KLiSn (I4/mmm)
functional: r²SCAN
states at Fermi level with spin-orbit coupling: 0.23 per eV per atom

Mg7Sn (P-6m2)
functional: r²SCAN
states at Fermi level with spin-orbit coupling: 0.43 per eV per atom